Relaxed structures from a DFT study of a Si vacancy near the interface of Si4O5N2 on Si(001)

They can include metastable forms and reference structures, such as a clean host or a free molecule. Learned potentials proposed many of the starting structures, and made any amorphous part.

A periodic cell (H12N44O108Si307, charge +2), relaxed in HSE06:
471
Lattice="11.5491 11.5491 0 -11.5491 11.5491 0 -0.5436 -0.5228 28.8671" pbc="T T T"
O -0.633 7.287 0.164
O -0.633 18.832 0.168
O 3.296 11.332 0.349
O -11.162 11.361 0.337
O 0.386 11.362 0.335
O -8.251 11.325 0.354
Si -1.255 11.427 0.521
Si 10.296 11.421 0.526
Si -2.25 3.834 0.576
O 5.146 6.034 0.619
Si -6.61 11.252 0.636
Si 4.937 11.252 0.628
Si -2.25 15.385 0.575
O 5.141 17.584 0.617
Si 2.194 3.567 0.667
Si -6.981 7.544 0.682
Si 4.57 7.543 0.679
Si 2.195 15.114 0.66
Si -6.369 14.842 0.836
Si 5.18 14.839 0.829
Si -2.075 7.45 0.999
Si 2.269 7.591 1.039
Si -2.075 18.998 1.001
Si 2.267 19.142 1.042
Si -9.708 11.358 1.145
Si 1.839 11.361 1.141
Si -1.991 13.345 1.833
Si 9.561 13.342 1.834
O -6.008 8.076 1.875
O 5.543 8.078 1.87
Si 1.791 5.529 2.043
Si -2 9.581 1.967
Si 9.55 9.578 1.974
Si 1.791 17.078 2.041
Si -6.073 13.014 2.146
Si 5.478 13.011 2.139
Si -6.087 16.791 2.055
Si 5.459 16.788 2.051
Si -2.173 5.52 2.228
Si 1.834 13.39 2.249
Si -2.174 17.069 2.23
Si -6.024 9.669 2.304
Si 5.526 9.671 2.299
Si -9.711 13.386 2.251
Si 1.812 9.43 2.394
Si 1.808 20.978 2.401
Si -3.976 13.282 3.272
Si 7.575 13.276 3.269
Si -0.197 1.867 3.429
Si -4.162 5.608 3.419
Si -0.155 5.564 3.436
Si -3.937 9.659 3.393
Si 7.61 9.658 3.396
Si -0.203 13.428 3.428
Si -0.155 17.118 3.438
Si -4.162 17.161 3.424
Si 3.642 5.569 3.522
Si -0.218 9.466 3.522
Si 3.641 17.118 3.52
Si -0.221 21.011 3.532
Si -7.854 13.283 3.647
Si 3.695 13.284 3.639
Si -7.869 9.577 3.755
Si 3.681 9.578 3.751
Si -4.062 7.617 4.702
Si 7.489 7.618 4.71
Si -4.065 15.211 4.745
Si 7.487 15.205 4.737
Si -0.202 7.507 4.813
Si -3.98 11.493 4.819
Si -0.197 11.462 4.785
Si 7.573 11.49 4.823
Si 11.351 11.456 4.798
Si -0.207 19.055 4.826
Si -0.179 3.713 4.873
Si 3.692 3.697 4.931
Si 3.691 7.525 4.881
Si 3.689 15.245 4.924
Si -0.192 15.273 4.879
Si 3.687 19.073 4.883
Si -7.919 11.459 5.065
Si 3.632 11.46 5.059
Si -2.152 7.542 6.128
Si -2.159 19.094 6.148
Si -2.149 3.702 6.167
Si 1.74 3.695 6.248
Si 1.725 7.546 6.186
Si -5.917 7.568 6.185
Si 5.631 7.567 6.19
Si -5.9 11.438 6.227
Si 5.649 11.438 6.223
Si 9.46 11.45 6.204
Si -2.085 11.462 6.189
Si -5.913 15.237 6.229
Si 5.636 15.235 6.217
Si -2.161 15.283 6.184
Si 1.733 15.252 6.241
Si 1.723 19.096 6.192
Si -9.894 11.447 6.263
Si 1.655 11.453 6.252
Si -5.915 5.64 7.549
Si -2.147 5.641 7.528
Si -2.127 9.493 7.495
Si 1.698 9.491 7.525
Si 9.424 9.486 7.525
Si 1.695 21.036 7.539
Si 1.711 1.792 7.62
Si 1.741 5.648 7.584
Si 5.638 5.646 7.565
Si -5.944 9.493 7.552
Si 5.609 9.495 7.552
Si -5.936 13.328 7.598
Si 1.711 13.347 7.61
Si 5.618 13.33 7.59
Si 9.436 13.346 7.582
Si -2.12 13.36 7.567
Si -2.169 17.215 7.579
Si 1.727 17.195 7.583
Si -4.024 5.647 8.937
Si -0.209 5.626 8.908
Si 3.694 5.653 8.926
Si -7.913 9.511 8.869
Si -4.021 9.506 8.908
Si -0.208 9.503 8.88
Si 3.634 9.517 8.859
Si 7.512 9.505 8.93
Si -7.881 13.314 8.924
Si -4.028 13.33 8.947
Si 3.67 13.331 8.909
Si -0.204 13.366 8.942
Si -0.215 17.204 8.931
Si 3.683 17.203 8.91
Si -0.207 21.046 8.906
Si -0.2 1.785 8.96
Si 7.515 13.318 8.954
Si -4.064 17.236 9.006
Si -0.237 7.599 10.229
Si -0.19 -0.154 10.313
Si -4.028 3.705 10.261
Si -0.185 3.703 10.29
Si 3.677 3.694 10.26
Si -7.912 7.614 10.25
Si -4.043 7.596 10.269
Si 3.656 7.633 10.256
Si -7.902 11.393 10.284
Si -4.045 11.407 10.316
Si -0.234 11.411 10.27
Si 3.666 11.405 10.258
Si 7.505 11.396 10.337
Si -4.04 15.255 10.279
Si -0.188 15.268 10.295
Si 3.678 15.25 10.251
Si -0.202 19.154 10.278
Si 7.445 7.655 10.373
Si -2.119 3.651 11.609
Si 1.763 3.656 11.626
Si 1.717 7.516 11.592
Si -2.113 7.608 11.618
Si -5.987 7.688 11.6
Si 1.746 11.469 11.617
Si -2.125 15.213 11.616
Si 1.765 15.233 11.622
Si -5.961 15.262 11.624
Si 5.601 15.289 11.6
Si -2.119 19.183 11.641
Si -9.799 11.381 11.683
Si -5.997 11.411 11.663
Si -2.114 11.416 11.685
Si 5.537 11.447 11.686
Si 9.441 11.404 11.686
Si 1.724 19.122 11.653
Si 5.461 7.809 11.762
Si -2.084 5.619 12.831
Si -6.022 5.727 12.832
Si 5.54 5.741 12.831
Si 1.451 9.494 12.788
Si -2.072 17.183 12.839
Si -2.111 1.772 13.049
Si 1.713 5.581 12.957
Si -2.133 9.497 13.049
Si -5.993 13.332 13.015
Si 5.581 13.382 12.982
Si 1.75 17.151 12.958
Si 1.739 1.754 13.054
Si -9.765 9.468 13.08
Si -5.947 9.541 13.104
Si 9.415 9.512 13.083
Si -2.113 13.333 13.057
Si 1.743 13.339 13.053
Si 5.439 9.771 13.357
Si -4.047 5.789 14.024
Si -4.041 17.353 14.031
Si -0.238 5.419 14.246
Si 3.686 5.612 14.243
Si -0.218 16.994 14.242
Si 3.693 17.207 14.295
Si -0.19 1.691 14.428
Si -0.185 9.425 14.434
Si -7.883 13.328 14.429
Si -4.079 13.285 14.381
Si -0.183 13.27 14.427
Si 3.703 13.333 14.385
Si 7.482 13.29 14.374
Si -0.174 20.973 14.409
Si -7.848 9.448 14.528
Si -4.009 9.628 14.523
Si 7.525 9.687 14.558
Si -4.233 3.877 15.267
Si -4.22 15.437 15.264
Si -0.135 7.341 15.516
Si 3.94 11.267 15.529
Si -0.116 18.911 15.527
Si -4.023 7.541 15.583
Si 7.566 7.577 15.571
Si 3.571 3.773 15.735
Si 3.61 15.327 15.72
Si -0.304 3.587 15.818
Si -11.719 11.312 15.817
Si -0.143 11.338 15.799
Si -7.809 11.43 15.821
Si -0.277 15.168 15.821
Si -7.805 7.452 15.863
Si 3.762 7.005 16.121
Si -3.921 11.54 16.052
Si 7.675 11.568 16.075
Si -2.507 3.859 16.738
Si -2.493 15.419 16.746
Si -2.076 7.067 16.781
H 2.102 13.012 16.841
Si -5.958 15.965 16.781
Si 5.607 15.981 16.782
Si -2.04 18.628 16.785
Si 1.913 11.516 16.88
Si 1.701 18.415 16.916
Si -5.765 6.783 16.95
Si 1.6 6.803 16.99
Si 5.908 6.789 16.995
Si -9.79 11.731 17.03
H -9.809 13.233 17.006
Si 1.704 15.902 17.03
Si 1.656 4.293 17.069
Si -5.966 11.499 17.318
Si 5.622 11.468 17.265
N -2.25 5.415 17.416
N -2.26 16.979 17.419
Si -1.855 11.496 17.459
Si 9.71 11.51 17.491
O -3.266 2.733 17.733
O -3.274 14.311 17.746
O 1.352 7.81 18.245
O -6.184 10.104 18.205
O 5.358 10.079 18.154
O 1.4 19.363 18.226
O -5.541 15.477 18.313
O 6.024 15.464 18.315
N -1.779 7.622 18.404
O -2.059 10.21 18.421
N -5.905 12.884 18.425
N 5.631 12.858 18.374
N -1.771 19.178 18.415
O -1.293 1.116 18.545
O 1.974 3.672 18.549
O 6.349 6.92 18.542
O -5.241 6.958 18.496
O 9.484 10.224 18.452
O -1.329 12.66 18.509
O 1.993 15.223 18.498
Si -4.659 14.134 18.596
Si 6.885 14.111 18.566
Si -1.843 6 18.956
Si -1.833 17.553 18.958
Si 1.871 11.445 19.284
Si -2.152 8.931 19.411
Si -9.694 11.481 19.371
Si -2.142 20.484 19.427
O -0.406 5.45 19.464
O 3.425 8.639 19.519
Si 4.44 9.912 19.513
O -0.404 16.99 19.457
O -8.117 8.654 19.557
Si -7.112 9.929 19.553
N -7.979 11.434 19.611
N 3.574 11.412 19.571
Si 1.821 8.352 19.695
Si 1.828 19.899 19.686
Si 4.54 12.838 19.76
Si -7.005 12.857 19.801
N 1.063 12.99 19.833
Si -4.399 7.061 19.885
Si -4.362 18.599 19.937
N 1.054 1.468 19.96
Si 1.926 3.017 20.045
N -3.737 8.665 20.004
N 7.823 8.658 20.022
N -10.344 9.97 20.048
N 1.206 9.969 20.024
Si -0.662 12.847 19.997
Si 1.933 14.554 19.976
Si -0.671 1.303 20.054
N -3.055 5.925 20.129
O 7.399 13.819 20.058
O -4.141 13.862 20.09
N -3.031 17.463 20.145
N 3.482 14.037 20.532
N -8.06 14.057 20.576
O 1.377 7.084 20.685
O -1.153 9.021 20.734
O 1.382 18.623 20.67
Si 0.448 5.694 20.83
O -6.124 9.698 20.806
O 5.425 9.68 20.767
O -3.986 11.24 20.799
O 7.564 11.227 20.82
Si 0.465 17.228 20.814
O -1.15 20.56 20.754
O -1.396 2.471 20.914
H -5.405 6.843 20.926
O -0.914 11.523 20.872
O 10.623 11.515 20.906
O -1.359 14.017 20.884
O 1.33 15.804 20.923
O 1.326 4.283 20.965
H 6.162 6.834 20.959
Si -4.523 9.737 21.069
Si 7.02 9.727 21.073
Si -0.074 10.183 21.163
Si -4.486 12.728 21.224
Si 7.046 12.717 21.215
Si -0.076 21.724 21.186
N -6.166 12.708 21.339
N 5.366 12.685 21.303
Si -2.533 5.646 21.742
Si -2.503 17.182 21.755
N -0.796 5.875 22.034
Si 3.881 13.133 22.045
N -0.769 17.413 22.036
H -8.617 12.045 22.091
H 2.902 12.044 22.055
Si -7.652 13.147 22.084
O -2.911 4.15 22.211
O -2.877 15.682 22.21
Si -2.301 2.662 22.273
Si -2.257 14.198 22.252
O -3.524 13.193 22.431
O 7.976 13.211 22.434
O -3.464 6.689 22.555
O 7.299 9.244 22.601
O -4.226 9.26 22.597
O 0.563 10.367 22.649
O -3.447 18.229 22.557
O -10.983 10.361 22.669
Si -4.327 7.813 23.323
Si 7.224 7.795 23.326
O -5.914 7.439 23.375
O 5.64 7.408 23.376
O -1.402 2.43 23.581
O -7.583 13.585 23.649
O 3.964 13.569 23.612
O -1.353 13.968 23.558
Si -0.594 6.165 23.729
Si -0.576 17.713 23.731
H 1.228 4.708 23.751
H 1.23 16.243 23.768
O -0.753 7.746 24.085
O -0.739 19.293 24.089
Si -10.535 10.887 24.167
Si 1.02 10.88 24.152
N 0.85 5.455 24.315
O 3.235 8.075 24.344
N 0.863 17.004 24.322
H -4.474 4.376 24.353
O -1.918 5.54 24.445
O -8.319 8.087 24.352
O -9.036 11.496 24.371
O 2.52 11.487 24.352
H -4.463 15.907 24.363
O -1.907 17.09 24.443
O 0.045 0.543 24.612
O 0.058 12.082 24.621
Si -6.839 7.514 24.703
Si 4.713 7.499 24.701
N -3.724 7.751 24.924
Si -7.96 12.589 24.924
Si 3.593 12.587 24.899
Si -1.05 13.2 24.946
N -3.72 19.291 24.925
Si -1.065 1.655 24.956
N 0.888 9.475 25.113
N 0.885 21.033 25.133
N -4.437 4.954 25.18
N -4.432 16.496 25.181
Si -3.169 6.092 25.319
Si -3.161 17.634 25.321
O -6.936 6.03 25.383
O 4.614 6.019 25.387
Si -0.635 8.753 25.358
O -6.636 11.811 25.433
O 4.916 11.811 25.419
Si -0.635 20.301 25.363
Si 2.201 8.487 25.544
O -1.756 9.905 25.47
O 9.788 9.9 25.47
Si -9.35 8.495 25.556
O -2.329 12.459 25.605
O 9.216 12.455 25.626
N -6.173 8.62 25.84
N 5.377 8.611 25.835
O -0.539 2.767 25.989
Si 1.343 5.54 25.969
Si -4.492 8.834 26.046
Si 7.056 8.828 26.043
N 7.27 10.549 26.041
N -4.277 10.555 26.044
O -0.539 14.317 25.983
Si 1.349 17.092 25.976
O -8.503 13.507 26.136
O 3.052 13.514 26.108
Si -5.809 5.148 26.179
O 1.808 7.065 26.214
Si -5.805 16.69 26.181
O 1.808 18.619 26.223
Si -2.646 11.015 26.264
Si 8.899 11.006 26.271
O 2.472 4.464 26.394
O 2.477 16.016 26.4
O -0.645 7.907 26.728
O -8.592 9.365 26.673
O 2.956 9.36 26.661
Si -5.623 11.466 26.669
Si 5.923 11.464 26.66
O -0.648 19.455 26.733
N -6.45 15.225 26.811
N 5.101 15.227 26.807
N -2.673 6.167 26.94
N -2.669 17.71 26.942
N -0.001 5.245 27.011
Si -8.145 14.841 27.02
Si 3.408 14.838 27.011
N 0.002 16.793 27.015
Si -7.097 9.099 27.192
Si 4.45 9.095 27.184
O -5.078 12.846 27.319
O 6.467 12.844 27.311
Si -0.403 3.607 27.356
O -5.245 6.03 27.431
Si -1.084 6.509 27.428
Si -0.403 15.154 27.353
O -5.243 17.576 27.431
Si -1.083 18.055 27.433
O -4.092 8.381 27.558
O 7.458 8.377 27.555
Si -3.914 6.798 27.946
N -6.458 10.54 27.898
N 5.086 10.538 27.888
O -2.327 11.028 27.858
O 9.217 11.01 27.865
Si -5.48 14.299 27.945
Si 6.07 14.298 27.938
Si -3.912 18.344 27.945
O 0.705 2.839 28.23
O 0.705 14.383 28.226
O -1.677 3.585 28.315
O -7.173 7.902 28.257
O 4.373 7.9 28.252
O -1.678 15.13 28.311
O -4.129 3.424 28.511
H 1.21 7.301 28.548
O -4.131 14.979 28.514
H 1.207 18.856 28.552
N -8.368 14.547 28.737
N 3.182 14.537 28.727

A periodic cell (H12N44O108Si307, charge +1, net moment 1 μB), relaxed in HSE06:
471
Lattice="11.5491 11.5491 0 -11.5491 11.5491 0 -0.5436 -0.5228 28.8671" pbc="T T T"
O -0.635 7.287 0.163
O -0.635 18.831 0.163
O 3.295 11.334 0.348
O -11.162 11.362 0.337
O 0.386 11.364 0.334
O -8.252 11.327 0.354
Si -1.255 11.429 0.521
Si 10.295 11.421 0.527
Si -2.25 3.834 0.576
O 5.145 6.035 0.619
Si -6.611 11.253 0.636
Si 4.937 11.253 0.628
Si -2.249 15.385 0.574
O 5.14 17.585 0.617
Si 2.193 3.569 0.667
Si -6.982 7.546 0.682
Si 4.57 7.545 0.678
Si 2.195 15.116 0.66
Si -6.371 14.843 0.836
Si 5.178 14.841 0.828
Si -2.076 7.451 1
Si 2.27 7.593 1.042
Si -2.076 18.999 0.998
Si 2.267 19.144 1.044
Si -9.709 11.36 1.146
Si 1.839 11.363 1.142
Si -1.991 13.347 1.835
Si 9.561 13.343 1.835
O -6.006 8.078 1.872
O 5.546 8.081 1.867
Si 1.792 5.531 2.045
Si -1.999 9.583 1.969
Si 9.551 9.578 1.976
Si 1.791 17.08 2.042
Si -6.073 13.016 2.146
Si 5.477 13.013 2.139
Si -6.087 16.792 2.056
Si 5.458 16.789 2.052
Si -2.173 5.521 2.228
Si -2.173 17.071 2.229
Si 1.838 1.839 2.252
Si -6.024 9.671 2.305
Si 5.527 9.673 2.299
Si 1.834 13.392 2.25
Si 1.812 9.433 2.396
Si 1.808 20.98 2.403
Si -3.976 13.285 3.275
Si 7.575 13.277 3.27
Si -0.197 1.869 3.431
Si -4.162 5.609 3.42
Si -0.154 5.566 3.438
Si -3.937 9.661 3.396
Si 7.611 9.659 3.398
Si -0.203 13.43 3.431
Si -0.156 17.12 3.44
Si -4.161 17.162 3.425
Si 3.643 5.571 3.525
Si -0.218 9.469 3.525
Si 3.641 17.12 3.522
Si -0.221 21.013 3.535
Si -7.854 13.286 3.649
Si 3.695 13.285 3.641
Si -7.868 9.579 3.757
Si 3.683 9.579 3.752
Si -4.06 7.618 4.704
Si 7.49 7.62 4.714
Si -4.064 15.214 4.749
Si 7.488 15.206 4.739
Si -0.2 7.51 4.816
Si -3.979 11.495 4.822
Si -0.196 11.465 4.79
Si 7.574 11.492 4.826
Si 11.35 11.458 4.801
Si -0.208 19.056 4.829
Si -0.178 3.715 4.876
Si 3.693 3.699 4.934
Si 3.692 7.526 4.884
Si 3.689 15.246 4.926
Si -0.192 15.276 4.883
Si 3.687 19.074 4.885
Si -7.918 11.461 5.068
Si 3.633 11.461 5.061
Si -2.151 7.545 6.131
Si -2.147 3.704 6.169
Si 1.727 7.547 6.19
Si -5.916 7.57 6.187
Si 5.632 7.569 6.195
Si -5.899 11.441 6.23
Si 5.649 11.439 6.227
Si -2.085 11.466 6.194
Si 9.46 11.452 6.209
Si -5.913 15.241 6.234
Si 5.636 15.236 6.219
Si -2.162 15.287 6.191
Si 1.733 15.253 6.244
Si -2.159 19.097 6.154
Si 1.723 19.098 6.195
Si 1.741 3.698 6.253
Si -9.893 11.449 6.266
Si 1.656 11.454 6.256
Si -2.144 5.644 7.531
Si -2.124 9.496 7.499
Si 1.702 9.492 7.53
Si 9.422 9.489 7.532
Si 1.695 21.038 7.543
Si 1.713 1.795 7.625
Si -5.914 5.642 7.551
Si 5.638 5.649 7.573
Si 1.744 5.65 7.59
Si -5.943 9.496 7.554
Si 5.61 9.497 7.558
Si -5.935 13.332 7.603
Si 1.712 13.349 7.614
Si 5.619 13.331 7.594
Si -2.121 13.365 7.575
Si 9.439 13.35 7.586
Si -2.172 17.219 7.587
Si 1.726 17.197 7.586
Si -0.207 5.627 8.912
Si -4.023 5.651 8.937
Si 3.695 5.657 8.937
Si -7.912 9.514 8.871
Si -4.02 9.511 8.91
Si -0.204 9.502 8.883
Si 3.637 9.516 8.868
Si 7.512 9.506 8.939
Si -7.88 13.32 8.93
Si 3.672 13.33 8.914
Si -0.203 13.368 8.947
Si -0.215 17.206 8.935
Si 3.683 17.206 8.912
Si -0.206 21.049 8.911
Si -0.197 1.79 8.967
Si -4.03 13.339 8.956
Si 7.517 13.32 8.956
Si -4.066 17.244 9.019
Si -0.233 7.598 10.235
Si -0.188 -0.151 10.319
Si -4.025 3.708 10.261
Si -0.179 3.707 10.3
Si 3.679 3.697 10.271
Si -7.912 7.617 10.252
Si -4.042 7.6 10.27
Si 3.659 7.637 10.272
Si -7.901 11.396 10.288
Si -4.043 11.412 10.32
Si -0.226 11.409 10.274
Si 3.673 11.405 10.267
Si 7.507 11.401 10.341
Si -4.047 15.263 10.293
Si -0.189 15.271 10.3
Si 3.679 15.252 10.253
Si -0.205 19.157 10.284
Si 7.434 7.663 10.392
Si -2.118 3.653 11.61
Si 1.768 3.667 11.641
Si 1.718 7.505 11.602
Si -2.112 7.606 11.619
Si -5.986 7.694 11.6
Si 1.752 11.466 11.625
Si -2.125 15.217 11.622
Si 1.767 15.233 11.625
Si -5.967 15.281 11.646
Si 5.604 15.296 11.6
Si -2.122 19.183 11.647
Si -9.796 11.388 11.689
Si -5.996 11.419 11.668
Si -2.109 11.414 11.683
Si 5.546 11.45 11.696
Si 9.443 11.405 11.691
Si 1.724 19.126 11.655
Si 5.454 7.816 11.794
Si -2.079 5.618 12.834
Si -6.02 5.733 12.831
Si 1.439 9.486 12.79
Si -2.086 17.185 12.849
Si 5.507 5.751 12.873
Si 1.744 5.584 12.986
Si -2.129 9.496 13.047
Si -5.993 13.34 13.023
Si 5.586 13.391 12.981
Si 1.748 17.153 12.959
Si -2.104 1.774 13.052
Si 1.748 1.761 13.063
Si -9.766 9.473 13.082
Si -5.946 9.546 13.105
Si 9.407 9.513 13.09
Si -2.107 13.328 13.054
Si 1.753 13.339 13.057
Si 5.421 9.801 13.395
Si -4.044 5.789 14.022
Si -4.052 17.352 14.046
Si -0.232 5.425 14.244
Si -0.221 16.997 14.24
Si 3.68 5.693 14.336
Si 3.694 17.213 14.293
Si -0.183 1.703 14.434
Si -0.189 9.409 14.441
Si -4.069 13.285 14.375
Si -0.177 13.269 14.425
Si 3.713 13.334 14.39
Si 7.488 13.288 14.373
Si -7.878 13.362 14.444
Si -0.176 20.974 14.409
Si -7.847 9.458 14.53
Si -4.007 9.626 14.521
Si 7.523 9.666 14.571
Si -4.223 3.876 15.265
Si -4.224 15.422 15.273
Si -0.119 7.332 15.534
Si 3.968 11.241 15.491
Si -0.127 18.913 15.528
Si -4.019 7.54 15.584
Si 7.518 7.562 15.606
Si 3.59 3.807 15.749
Si 3.617 15.332 15.716
Si -0.278 3.599 15.827
Si -11.716 11.316 15.814
Si -0.134 11.331 15.793
Si -7.806 11.446 15.817
Si -0.272 15.168 15.819
Si -7.806 7.459 15.86
Si 3.734 7.39 15.991
Si -3.916 11.539 16.046
Si 7.681 11.561 16.07
Si -2.491 3.857 16.732
Si -2.489 15.414 16.738
Si -2.068 7.065 16.775
H 2.128 12.994 16.82
Si -5.933 15.973 16.791
Si 5.616 15.983 16.777
Si -2.063 18.628 16.775
Si -5.765 6.785 16.945
Si 1.936 11.497 16.853
Si 1.696 18.417 16.91
Si 1.672 6.829 16.956
Si 5.804 6.771 16.983
Si -9.787 11.732 17.029
H -9.812 13.232 17.017
Si 1.709 15.905 17.022
Si 1.679 4.337 17.074
Si -5.962 11.501 17.314
Si 5.626 11.465 17.255
N -2.253 5.414 17.415
N -2.258 16.975 17.411
Si -1.849 11.491 17.452
Si 9.712 11.511 17.488
O -3.26 2.733 17.725
O -3.257 14.3 17.745
O 1.347 7.794 18.243
O -6.184 10.103 18.201
O 5.365 10.087 18.157
O 1.402 19.363 18.223
O -5.517 15.474 18.33
O 6.03 15.465 18.311
N -1.783 7.619 18.404
O -2.06 10.209 18.419
N -5.895 12.88 18.427
N 5.631 12.86 18.363
N -1.771 19.177 18.407
O -1.291 1.115 18.545
O 6.31 6.935 18.53
O -5.246 6.96 18.494
O 9.488 10.226 18.451
O -1.324 12.652 18.506
O 1.999 15.226 18.492
O 1.972 3.68 18.553
Si -4.644 14.131 18.593
Si 6.889 14.11 18.555
Si -1.838 17.553 18.947
Si -1.844 5.998 18.952
Si 1.874 11.44 19.264
Si -2.151 8.929 19.407
Si -9.692 11.483 19.368
Si -2.146 20.48 19.418
O -0.414 5.442 19.469
O 3.424 8.64 19.521
Si -7.111 9.931 19.549
Si 4.441 9.91 19.508
O -0.41 16.988 19.452
O -8.117 8.656 19.558
N -7.976 11.436 19.612
N 3.575 11.412 19.567
Si 1.819 8.345 19.679
Si 4.541 12.837 19.748
Si 1.828 19.9 19.682
Si -6.999 12.86 19.796
N 1.067 12.988 19.82
Si -4.399 7.06 19.879
Si -4.384 18.599 19.905
N 1.057 1.469 19.962
Si 1.928 3.022 20.04
N -3.737 8.663 20.004
N 7.819 8.655 20.009
N -10.343 9.97 20.048
N 1.205 9.968 20.011
Si -0.657 12.844 19.991
O 7.403 13.814 20.049
Si 1.933 14.553 19.967
Si -0.667 1.304 20.052
N -3.058 5.923 20.127
O -4.123 13.848 20.087
N -3.041 17.468 20.132
N 3.483 14.036 20.526
N -8.059 14.057 20.576
O 1.374 7.087 20.688
O -1.154 9.022 20.733
O 1.38 18.622 20.667
O -1.154 20.561 20.749
Si 0.449 5.694 20.826
O -6.124 9.698 20.803
O 5.423 9.681 20.767
O -3.981 11.234 20.807
O 7.565 11.223 20.818
Si 0.461 17.227 20.805
O -1.394 2.471 20.914
H -5.403 6.843 20.924
O -0.907 11.525 20.874
O 10.624 11.517 20.907
O -1.35 14.015 20.881
O 1.328 15.803 20.916
O 1.327 4.284 20.971
H 6.166 6.836 20.954
Si -4.523 9.733 21.067
Si 7.019 9.722 21.063
Si -0.069 10.18 21.153
Si -4.481 12.725 21.223
Si 7.047 12.714 21.205
Si -0.079 21.723 21.18
N -6.161 12.712 21.337
N 5.367 12.685 21.295
Si -2.533 5.644 21.736
Si -2.511 17.183 21.737
N -0.797 5.875 22.034
Si 3.882 13.131 22.035
N -0.775 17.413 22.029
H -8.61 12.042 22.091
H 2.904 12.04 22.05
Si -7.65 13.148 22.078
O -2.911 4.149 22.211
Si -2.254 14.197 22.244
O -2.877 15.681 22.199
Si -2.302 2.66 22.268
O -3.52 13.191 22.431
O 7.974 13.21 22.428
O -3.464 6.683 22.559
O 7.3 9.239 22.593
O -4.23 9.255 22.596
O 0.569 10.359 22.643
O -3.447 18.218 22.562
O -10.988 10.357 22.667
Si -4.328 7.809 23.321
Si 7.223 7.791 23.317
O -5.916 7.433 23.376
O 5.637 7.406 23.374
O -1.408 2.427 23.581
O -7.585 13.585 23.647
O 3.964 13.566 23.605
O -1.353 13.974 23.556
H 1.26 4.745 23.731
Si -0.596 6.165 23.726
Si -0.582 17.712 23.722
H 1.246 16.263 23.751
O -0.76 7.745 24.085
Si 1.019 10.877 24.143
O -0.745 19.292 24.083
Si -10.538 10.884 24.162
N 0.847 5.457 24.316
O 3.233 8.073 24.343
N 0.86 17.005 24.316
H -4.474 4.375 24.354
O -8.32 8.085 24.352
O -9.04 11.495 24.371
O 2.519 11.486 24.351
H -4.468 15.911 24.357
O -1.905 17.087 24.447
O -1.915 5.539 24.451
O 0.042 0.54 24.611
O 0.054 12.078 24.61
Si -6.839 7.513 24.702
Si 4.711 7.499 24.698
N -3.726 7.751 24.923
Si -7.962 12.589 24.919
Si 3.593 12.586 24.892
Si -1.05 13.199 24.938
N -3.724 19.291 24.919
Si -1.067 1.653 24.953
N 0.887 9.473 25.111
N 0.883 21.03 25.13
N -4.438 4.954 25.18
N -4.433 16.495 25.179
Si -3.169 6.093 25.318
Si -3.163 17.634 25.315
O -6.937 6.03 25.387
O 4.612 6.019 25.386
Si -0.637 8.753 25.356
O -6.639 11.811 25.432
O 4.915 11.811 25.416
Si -0.637 20.298 25.357
Si 2.199 8.486 25.543
O -1.758 9.904 25.472
O 9.786 9.898 25.47
Si -9.353 8.493 25.555
O -2.328 12.459 25.602
O 9.216 12.454 25.628
N -6.175 8.621 25.839
N 5.374 8.612 25.832
O -0.539 2.764 25.989
Si 1.342 5.54 25.968
Si -4.494 8.835 26.043
Si 7.055 8.827 26.037
N 7.268 10.549 26.04
N -4.278 10.556 26.043
O -0.534 14.31 25.982
Si 1.345 17.091 25.97
O -8.504 13.507 26.135
O 3.053 13.514 26.103
Si -5.809 5.148 26.18
O 1.81 7.065 26.218
Si -5.806 16.69 26.179
O 1.807 18.617 26.222
Si -2.647 11.016 26.264
Si 8.898 11.005 26.271
O 2.471 4.463 26.394
O 2.475 16.015 26.394
O -0.645 7.907 26.728
O -8.595 9.363 26.672
O 2.955 9.36 26.659
Si -5.626 11.466 26.668
Si 5.921 11.464 26.657
O -0.65 19.451 26.727
N -6.451 15.225 26.81
N 5.1 15.228 26.805
N -2.674 6.169 26.939
N -2.673 17.709 26.938
N -0.003 5.245 27.009
Si -8.146 14.841 27.019
Si 3.406 14.837 27.007
N -0.001 16.79 27.009
Si -7.1 9.099 27.191
Si 4.448 9.095 27.183
O -5.08 12.847 27.318
O 6.464 12.844 27.309
Si -0.404 15.151 27.349
Si -0.404 3.607 27.354
O -5.245 6.03 27.432
Si -1.086 6.509 27.427
O -5.245 17.575 27.43
Si -1.085 18.052 27.427
O -4.095 8.382 27.556
O 7.456 8.376 27.55
Si -3.915 6.8 27.945
N -6.461 10.54 27.896
N 5.084 10.538 27.886
O -2.328 11.031 27.858
O 9.216 11.007 27.865
Si -5.482 14.3 27.945
Si 6.068 14.298 27.938
Si -3.913 18.345 27.942
O 0.704 2.841 28.231
O 4.372 7.9 28.25
O 0.703 14.384 28.227
O -1.679 3.585 28.312
O -7.174 7.902 28.256
O -1.682 15.126 28.305
O -4.13 3.422 28.511
O -4.133 14.979 28.515
H 1.21 7.302 28.551
H 1.207 18.858 28.554
N -8.369 14.547 28.736
N 3.181 14.539 28.724
